Relaxed structures from a DFT study of interstitial Be at the threading edge (a-type) dislocation in AlN (P63mc)

They can include metastable forms and reference structures, such as a clean host or a free molecule. Learned potentials proposed many of the starting structures, and made any amorphous part.

The defect in the dipole's cell (Al340BeN340), relaxed in r2SCAN:
681
Lattice="26.4386 0 -0.0002 1.6211 26.9622 -0.0001 0 0 9.9566" pbc="T T T"
Al 19.869 22.042 0.066
N 8.988 9.061 1.82
N 23.595 18.954 1.791
N 24.324 21.859 1.833
N 22.169 0.131 1.901
N 18.9 0.167 1.903
N 25.486 0.264 1.897
N 2.372 0.44 1.895
N 15.577 0.364 1.901
N 5.685 0.61 1.897
N 12.252 0.58 1.899
N 8.967 0.68 1.899
N 20.554 2.81 1.896
N 23.786 2.823 1.896
N 0.627 2.939 1.896
N 17.314 2.895 1.898
N 3.945 3.112 1.897
N 14.012 3.079 1.9
N 7.304 3.316 1.9
N 10.654 3.307 1.901
N 19.001 5.517 1.893
N 22.174 5.477 1.892
N 25.36 5.519 1.893
N 2.151 5.647 1.897
N 15.799 5.639 1.899
N 5.45 5.865 1.905
N 12.516 5.86 1.906
N 8.983 6.252 1.932
N 20.656 8.192 1.884
N 23.716 8.184 1.883
N 17.618 8.291 1.885
N 26.77 8.273 1.883
N 3.336 8.457 1.879
N 14.633 8.472 1.881
N 6.214 8.747 1.856
N 11.761 8.751 1.857
N 22.192 10.891 1.875
N 25.176 10.939 1.876
N 19.216 10.969 1.877
N 1.688 11.111 1.876
N 16.28 11.154 1.879
N 4.593 11.364 1.871
N 13.378 11.38 1.872
N 7.489 11.615 1.857
N 10.484 11.619 1.857
N 20.724 13.632 1.868
N 23.672 13.603 1.866
N 17.817 13.84 1.876
N 26.6 13.763 1.87
N 3.065 14.014 1.875
N 14.903 14.047 1.877
N 5.991 14.228 1.87
N 11.978 14.24 1.871
N 8.985 14.305 1.868
N 22.198 16.268 1.857
N 25.1 16.387 1.857
N 19.337 16.513 1.859
N 1.543 16.672 1.875
N 16.423 16.722 1.879
N 4.483 16.871 1.875
N 13.481 16.895 1.877
N 7.475 16.977 1.875
N 10.489 16.984 1.875
N 20.887 19.212 1.876
N 26.388 19.322 1.877
N 18.005 19.38 1.875
N 2.901 19.511 1.877
N 5.92 19.63 1.879
N 15.044 19.551 1.88
N 8.973 19.679 1.88
N 12.024 19.651 1.88
N 19.969 21.867 1.908
N 27.505 22.08 1.87
N 4.225 22.227 1.884
N 16.788 22.155 1.864
N 7.383 22.321 1.886
N 10.53 22.341 1.887
N 13.666 22.283 1.885
N 22.148 24.356 1.915
N 25.554 24.546 1.901
N 18.743 24.606 1.897
N 2.444 24.744 1.892
N 15.422 24.843 1.896
N 5.718 24.898 1.892
N 8.956 24.984 1.893
N 12.177 24.967 1.894
Al 22.168 1.949 2.475
Al 18.921 1.986 2.476
Al 25.449 2.06 2.476
Al 2.32 2.229 2.476
Al 15.628 2.166 2.477
Al 5.654 2.41 2.476
Al 12.297 2.383 2.477
Al 8.976 2.492 2.476
Al 20.578 4.613 2.477
Al 23.773 4.624 2.477
Al 0.563 4.731 2.478
Al 17.376 4.697 2.478
Al 3.839 4.897 2.481
Al 14.118 4.873 2.481
Al 7.202 5.104 2.5
Al 10.763 5.097 2.501
Al 19.104 7.316 2.481
Al 22.183 7.274 2.479
Al 25.271 7.315 2.48
Al 1.904 7.437 2.483
Al 16.055 7.435 2.483
Al 4.906 7.627 2.485
Al 13.067 7.627 2.485
Al 7.733 7.933 2.491
Al 10.243 7.934 2.492
Al 20.682 9.984 2.479
Al 23.698 9.975 2.479
Al 17.693 10.089 2.48
Al 26.703 10.066 2.479
Al 3.224 10.253 2.478
Al 14.751 10.274 2.478
Al 6.125 10.52 2.474
Al 11.851 10.526 2.474
Al 8.988 10.758 2.472
Al 22.191 12.67 2.476
Al 25.177 12.721 2.476
Al 19.217 12.756 2.478
Al 1.683 12.902 2.476
Al 16.297 12.954 2.477
Al 4.592 13.15 2.475
Al 13.383 13.168 2.476
Al 7.506 13.364 2.478
Al 10.468 13.368 2.478
Al 20.704 15.399 2.477
Al 23.681 15.367 2.474
Al 26.615 15.543 2.474
Al 17.817 15.633 2.478
Al 3.072 15.805 2.476
Al 14.901 15.839 2.478
Al 6.005 16 2.478
Al 11.963 16.014 2.479
Al 8.984 16.073 2.478
Al 22.184 18.001 2.481
Al 25.084 18.141 2.47
Al 19.363 18.277 2.497
Al 1.49 18.464 2.477
Al 16.468 18.512 2.482
Al 4.444 18.654 2.476
Al 13.506 18.679 2.478
Al 7.459 18.756 2.476
Al 10.492 18.764 2.477
Al 18.214 21.149 2.495
Al 26.051 21.093 2.469
Al 2.697 21.288 2.468
Al 15.182 21.335 2.476
Al 5.83 21.413 2.472
Al 12.081 21.436 2.474
Al 8.962 21.463 2.474
Al 23.94 23.619 2.474
Al 20.364 23.651 2.498
Al 17.008 23.926 2.476
Al 27.285 23.851 2.469
Al 4.121 24.009 2.47
Al 7.355 24.109 2.472
Al 10.56 24.131 2.473
Al 13.765 24.07 2.474
Al 22.15 26.22 2.474
Al 25.482 26.344 2.473
Al 18.817 26.41 2.478
Al 2.372 26.528 2.473
Al 15.488 26.635 2.475
Al 5.682 26.689 2.473
Al 8.958 26.782 2.473
Al 12.209 26.766 2.474
Al 23.321 20.554 2.578
Be 20.635 20.603 2.701
N 7.702 7.843 4.343
N 10.274 7.841 4.343
N 8.988 10.728 4.329
N 23.683 15.351 4.347
N 22.15 17.977 4.327
N 25.067 18.133 4.341
N 23.11 20.615 4.341
N 18.919 2.004 4.388
N 22.17 1.967 4.387
N 25.451 2.085 4.385
N 15.626 2.189 4.388
N 2.321 2.258 4.386
N 5.658 2.438 4.39
N 12.293 2.409 4.391
N 8.976 2.515 4.391
N 20.579 4.623 4.382
N 23.774 4.637 4.381
N 0.56 4.749 4.382
N 17.379 4.71 4.384
N 3.834 4.919 4.386
N 14.123 4.891 4.388
N 7.218 5.137 4.394
N 10.748 5.129 4.394
N 19.109 7.312 4.373
N 22.184 7.274 4.373
N 25.267 7.315 4.372
N 1.89 7.431 4.37
N 16.069 7.423 4.371
N 4.875 7.603 4.363
N 13.099 7.6 4.365
N 20.68 9.973 4.367
N 23.7 9.966 4.367
N 17.687 10.071 4.368
N 26.708 10.054 4.366
N 3.23 10.233 4.365
N 14.746 10.251 4.368
N 6.129 10.492 4.354
N 11.847 10.496 4.355
N 19.203 12.733 4.364
N 22.189 12.655 4.36
N 25.187 12.706 4.36
N 1.698 12.882 4.364
N 16.281 12.928 4.368
N 4.607 13.128 4.362
N 13.369 13.145 4.364
N 7.514 13.344 4.352
N 10.46 13.348 4.353
N 20.686 15.371 4.352
N 26.626 15.525 4.358
N 17.801 15.603 4.368
N 3.084 15.785 4.364
N 14.888 15.818 4.368
N 6.014 15.985 4.362
N 11.954 15.998 4.363
N 8.983 16.06 4.361
N 19.352 18.245 4.37
N 1.483 18.447 4.364
N 16.461 18.495 4.37
N 4.443 18.644 4.368
N 13.501 18.669 4.371
N 7.458 18.751 4.369
N 10.489 18.758 4.369
N 26.005 21.095 4.386
N 18.213 21.153 4.373
N 2.683 21.292 4.38
N 15.18 21.338 4.381
N 5.826 21.418 4.378
N 12.079 21.439 4.378
N 8.96 21.468 4.377
N 23.927 23.635 4.398
N 20.374 23.651 4.388
N 17.013 23.942 4.39
N 27.277 23.869 4.387
N 4.118 24.029 4.383
N 7.355 24.125 4.382
N 10.561 24.145 4.382
N 13.767 24.085 4.385
N 22.147 26.237 4.394
N 18.816 26.43 4.39
N 25.482 26.371 4.389
N 2.373 26.557 4.385
N 5.685 26.716 4.386
N 15.486 26.662 4.388
N 8.96 26.803 4.386
N 12.208 26.787 4.387
Al 5.437 5.874 4.94
Al 12.529 5.867 4.94
Al 8.984 6.309 4.861
Al 8.988 9.002 4.942
Al 22.186 16.251 4.95
Al 20.879 19.236 4.928
Al 18.895 0.192 4.961
Al 22.171 0.156 4.962
Al 25.488 0.293 4.964
Al 15.575 0.389 4.963
Al 2.373 0.47 4.964
Al 5.686 0.634 4.963
Al 12.251 0.603 4.963
Al 8.968 0.699 4.962
Al 20.555 2.827 4.963
Al 23.789 2.844 4.962
Al 17.313 2.916 4.962
Al 0.627 2.965 4.962
Al 3.944 3.139 4.961
Al 14.012 3.103 4.96
Al 7.305 3.343 4.955
Al 10.654 3.333 4.954
Al 19.006 5.526 4.962
Al 22.175 5.487 4.962
Al 25.357 5.532 4.961
Al 15.809 5.648 4.957
Al 2.141 5.66 4.957
Al 20.657 8.189 4.966
Al 23.716 8.183 4.965
Al 17.621 8.282 4.966
Al 26.768 8.268 4.965
Al 3.33 8.444 4.965
Al 14.639 8.455 4.966
Al 6.218 8.713 4.956
Al 11.757 8.714 4.956
Al 22.192 10.881 4.967
Al 25.182 10.928 4.966
Al 19.209 10.954 4.968
Al 1.698 11.094 4.966
Al 16.271 11.132 4.967
Al 4.606 11.341 4.963
Al 13.366 11.356 4.964
Al 7.501 11.586 4.961
Al 10.473 11.59 4.962
Al 20.714 13.613 4.968
Al 23.676 13.59 4.965
Al 26.613 13.746 4.966
Al 17.801 13.814 4.968
Al 3.082 13.991 4.964
Al 14.888 14.024 4.966
Al 6.006 14.207 4.965
Al 11.965 14.219 4.966
Al 8.986 14.288 4.964
Al 25.102 16.375 4.965
Al 19.324 16.483 4.98
Al 1.552 16.65 4.964
Al 16.413 16.7 4.968
Al 4.491 16.854 4.967
Al 13.472 16.877 4.968
Al 7.478 16.965 4.966
Al 10.485 16.972 4.967
Al 23.55 18.955 4.987
Al 26.366 19.299 4.962
Al 18.008 19.362 4.971
Al 2.891 19.497 4.969
Al 15.043 19.539 4.973
Al 5.917 19.625 4.969
Al 12.023 19.645 4.97
Al 8.971 19.675 4.968
Al 19.968 21.809 4.957
Al 24.271 21.84 5.007
Al 27.485 22.082 4.98
Al 4.218 22.236 4.969
Al 16.788 22.157 4.995
Al 7.381 22.329 4.967
Al 10.53 22.347 4.968
Al 13.665 22.288 4.972
Al 22.14 24.39 4.962
Al 18.747 24.62 4.977
Al 25.549 24.571 4.965
Al 2.441 24.768 4.966
Al 5.718 24.919 4.965
Al 15.423 24.864 4.967
Al 8.957 25 4.965
Al 12.178 24.983 4.966
N 6.214 8.747 6.834
N 11.761 8.752 6.835
N 8.988 9.061 6.798
N 4.593 11.363 6.849
N 7.489 11.615 6.835
N 10.484 11.619 6.836
N 20.724 13.626 6.846
N 23.678 13.59 6.842
N 5.992 14.228 6.848
N 11.979 14.241 6.849
N 8.986 14.305 6.847
N 22.212 16.218 6.81
N 25.102 16.387 6.841
N 23.6 18.969 6.842
N 21.018 19.224 6.842
N 26.386 19.314 6.844
N 19.975 21.953 6.811
N 22.168 0.134 6.879
N 18.9 0.179 6.88
N 25.481 0.257 6.877
N 2.368 0.435 6.875
N 15.572 0.376 6.877
N 5.683 0.608 6.876
N 12.252 0.58 6.878
N 8.967 0.679 6.878
N 20.556 2.813 6.874
N 23.787 2.823 6.874
N 0.625 2.937 6.874
N 17.313 2.898 6.877
N 3.944 3.11 6.875
N 14.009 3.083 6.877
N 7.304 3.316 6.879
N 10.654 3.307 6.879
N 19.001 5.519 6.872
N 22.175 5.477 6.87
N 25.36 5.518 6.871
N 2.15 5.646 6.875
N 15.799 5.64 6.877
N 5.449 5.864 6.883
N 12.515 5.861 6.884
N 8.983 6.252 6.911
N 20.656 8.192 6.862
N 23.717 8.184 6.861
N 17.618 8.292 6.863
N 26.771 8.271 6.861
N 3.336 8.457 6.858
N 14.633 8.474 6.86
N 22.193 10.888 6.853
N 25.179 10.935 6.853
N 19.216 10.969 6.856
N 1.689 11.11 6.855
N 16.282 11.157 6.859
N 13.378 11.382 6.85
N 17.821 13.849 6.859
N 26.601 13.763 6.85
N 3.066 14.014 6.853
N 14.905 14.05 6.855
N 19.358 16.539 6.87
N 1.545 16.672 6.854
N 16.43 16.728 6.856
N 4.483 16.871 6.853
N 13.484 16.895 6.856
N 7.476 16.977 6.853
N 10.49 16.984 6.854
N 18.042 19.393 6.856
N 2.898 19.509 6.855
N 15.06 19.547 6.862
N 5.919 19.63 6.858
N 12.031 19.65 6.861
N 8.975 19.678 6.859
N 24.132 21.792 6.913
N 16.826 22.141 6.891
N 27.44 22.056 6.881
N 4.208 22.222 6.868
N 7.38 22.319 6.867
N 10.533 22.339 6.867
N 13.678 22.278 6.871
N 22.137 24.381 6.889
N 25.53 24.525 6.881
N 18.733 24.645 6.887
N 2.432 24.732 6.874
N 15.425 24.842 6.875
N 5.714 24.895 6.872
N 8.955 24.983 6.872
N 12.179 24.965 6.874
Al 23.692 15.348 7.448
Al 22.208 17.935 7.419
Al 25.081 18.154 7.446
Al 19.476 18.375 7.428
Al 22.673 20.505 7.404
Al 25.904 21.052 7.44
Al 18.405 21.173 7.405
Al 2.662 21.281 7.448
Al 20.351 23.631 7.409
Al 23.881 23.6 7.447
Al 27.26 23.836 7.449
Al 17.026 23.925 7.444
Al 22.144 26.226 7.446
Al 18.814 26.429 7.446
Al 22.169 1.95 7.452
Al 18.922 1.993 7.452
Al 25.447 2.055 7.454
Al 2.318 2.225 7.455
Al 15.625 2.172 7.453
Al 5.653 2.409 7.455
Al 12.297 2.383 7.455
Al 8.976 2.491 7.455
Al 20.579 4.615 7.455
Al 23.774 4.624 7.455
Al 0.562 4.729 7.456
Al 17.375 4.7 7.456
Al 3.838 4.895 7.459
Al 14.117 4.875 7.459
Al 7.201 5.104 7.479
Al 10.762 5.098 7.479
Al 19.104 7.317 7.459
Al 22.184 7.274 7.457
Al 25.272 7.315 7.458
Al 1.904 7.436 7.461
Al 16.055 7.436 7.461
Al 4.906 7.626 7.463
Al 13.067 7.628 7.463
Al 7.733 7.932 7.469
Al 10.244 7.934 7.47
Al 20.682 9.984 7.457
Al 23.699 9.974 7.456
Al 17.692 10.09 7.459
Al 26.704 10.064 7.457
Al 3.224 10.252 7.456
Al 14.751 10.277 7.457
Al 6.125 10.52 7.452
Al 11.851 10.527 7.452
Al 8.988 10.758 7.451
Al 22.193 12.666 7.453
Al 25.182 12.714 7.453
Al 19.217 12.755 7.456
Al 1.685 12.902 7.454
Al 16.3 12.96 7.455
Al 4.592 13.15 7.453
Al 13.385 13.17 7.454
Al 7.506 13.364 7.456
Al 10.469 13.369 7.456
Al 20.712 15.393 7.452
Al 26.617 15.544 7.452
Al 17.832 15.654 7.455
Al 3.073 15.806 7.454
Al 14.91 15.844 7.454
Al 6.006 16.001 7.456
Al 11.966 16.014 7.456
Al 8.985 16.073 7.456
Al 1.482 18.467 7.451
Al 16.511 18.524 7.452
Al 4.441 18.655 7.454
Al 13.519 18.68 7.455
Al 7.459 18.757 7.455
Al 10.496 18.764 7.455
Al 15.214 21.33 7.451
Al 5.822 21.411 7.451
Al 12.088 21.435 7.453
Al 8.961 21.463 7.453
Al 4.113 24.005 7.45
Al 7.353 24.108 7.451
Al 10.561 24.13 7.452
Al 13.771 24.067 7.451
Al 25.472 26.331 7.45
Al 2.367 26.52 7.452
Al 15.491 26.635 7.451
Al 5.68 26.687 7.452
Al 8.958 26.781 7.452
Al 12.21 26.764 7.452
N 1.89 7.429 9.348
N 16.069 7.425 9.35
N 4.875 7.603 9.341
N 13.099 7.601 9.343
N 7.702 7.842 9.321
N 10.275 7.842 9.322
N 20.68 9.972 9.346
N 23.701 9.964 9.345
N 17.687 10.072 9.347
N 26.71 10.051 9.344
N 3.23 10.233 9.343
N 14.747 10.254 9.346
N 6.13 10.492 9.332
N 11.848 10.498 9.334
N 8.989 10.728 9.307
N 19.202 12.733 9.342
N 22.191 12.65 9.339
N 25.193 12.697 9.339
N 1.7 12.882 9.342
N 16.286 12.936 9.346
N 4.607 13.128 9.34
N 13.372 13.148 9.342
N 7.515 13.344 9.33
N 10.461 13.348 9.331
N 23.699 15.325 9.327
N 20.697 15.362 9.332
N 26.629 15.528 9.336
N 17.818 15.628 9.344
N 3.085 15.786 9.343
N 14.897 15.824 9.346
N 6.015 15.986 9.34
N 11.957 15.999 9.342
N 8.985 16.061 9.339
N 22.202 17.885 9.296
N 25.072 18.139 9.318
N 19.451 18.33 9.333
N 1.477 18.449 9.344
N 16.506 18.507 9.349
N 4.44 18.646 9.347
N 13.517 18.669 9.349
N 7.459 18.751 9.347
N 10.495 18.758 9.348
N 22.661 20.593 9.347
N 18.92 2.012 9.366
N 22.171 1.969 9.365
N 25.449 2.082 9.363
N 15.623 2.198 9.366
N 2.32 2.255 9.363
N 5.657 2.436 9.368
N 12.293 2.409 9.37
N 8.976 2.514 9.369
N 20.58 4.625 9.36
N 23.774 4.638 9.359
N 0.559 4.747 9.36
N 17.379 4.713 9.362
N 3.834 4.918 9.364
N 14.121 4.894 9.366
N 7.217 5.136 9.372
N 10.747 5.13 9.373
N 19.109 7.313 9.351
N 22.184 7.274 9.351
N 25.268 7.314 9.35
N 25.888 21.061 9.355
N 18.377 21.16 9.356
N 2.653 21.286 9.356
N 15.218 21.329 9.357
N 5.818 21.417 9.355
N 12.092 21.438 9.356
N 8.961 21.468 9.355
N 23.879 23.63 9.373
N 20.368 23.694 9.376
N 17.027 23.947 9.365
N 27.255 23.86 9.363
N 4.111 24.026 9.361
N 7.354 24.124 9.36
N 10.563 24.143 9.36
N 13.774 24.082 9.363
N 22.145 26.249 9.374
N 25.473 26.361 9.366
N 18.813 26.462 9.367
N 2.368 26.55 9.363
N 5.683 26.713 9.364
N 15.489 26.662 9.366
N 8.96 26.802 9.364
N 12.21 26.785 9.365
Al 8.984 6.309 9.839
Al 18.897 0.206 9.941
Al 22.172 0.161 9.939
Al 25.484 0.288 9.94
Al 15.568 0.404 9.943
Al 2.37 0.466 9.941
Al 5.685 0.632 9.94
Al 12.251 0.603 9.941
Al 8.968 0.698 9.94
Al 20.556 2.831 9.941
Al 23.789 2.845 9.94
Al 17.312 2.92 9.94
Al 0.626 2.963 9.94
Al 3.943 3.138 9.938
Al 14.009 3.107 9.939
Al 7.304 3.342 9.933
Al 10.653 3.333 9.933
Al 19.006 5.527 9.94
Al 22.176 5.487 9.941
Al 25.358 5.531 9.939
Al 15.809 5.649 9.936
Al 2.141 5.659 9.935
Al 5.436 5.873 9.919
Al 12.528 5.869 9.919
Al 20.657 8.188 9.944
Al 23.716 8.182 9.943
Al 17.621 8.283 9.944
Al 26.769 8.267 9.943
Al 3.33 8.444 9.943
Al 14.64 8.457 9.944
Al 6.218 8.712 9.934
Al 11.757 8.716 9.935
Al 8.988 9.002 9.92
Al 22.192 10.877 9.945
Al 25.185 10.923 9.945
Al 19.208 10.953 9.946
Al 1.699 11.094 9.944
Al 16.272 11.137 9.944
Al 4.606 11.341 9.941
Al 13.367 11.358 9.942
Al 7.501 11.586 9.94
Al 10.473 11.59 9.94
Al 20.714 13.606 9.946
Al 23.683 13.574 9.946
Al 26.614 13.746 9.942
Al 17.807 13.825 9.941
Al 3.082 13.992 9.942
Al 14.89 14.027 9.944
Al 6.007 14.208 9.943
Al 11.966 14.22 9.944
Al 8.986 14.288 9.942
Al 25.102 16.373 9.938
Al 19.35 16.506 9.925
Al 1.553 16.651 9.942
Al 16.422 16.706 9.946
Al 4.492 16.854 9.945
Al 13.476 16.877 9.946
Al 7.479 16.965 9.945
Al 10.487 16.972 9.945
Al 23.546 18.962 9.884
Al 21.023 19.112 9.942
Al 26.359 19.294 9.946
Al 18.056 19.366 9.948
Al 2.886 19.497 9.947
Al 15.064 19.533 9.948
Al 5.915 19.624 9.946
Al 12.031 19.643 9.947
Al 8.974 19.675 9.946
Al 24.124 21.804 9.88
Al 27.432 22.067 9.925
Al 4.203 22.232 9.942
Al 16.822 22.154 9.926
Al 7.379 22.328 9.944
Al 10.535 22.345 9.944
Al 13.682 22.283 9.944
Al 22.147 24.416 9.943
Al 25.533 24.557 9.941
Al 18.722 24.681 9.941
Al 2.432 24.76 9.942
Al 5.715 24.916 9.943
Al 15.424 24.864 9.944
Al 8.957 24.998 9.943
Al 12.18 24.981 9.943
Al 22.207 16.198 9.952
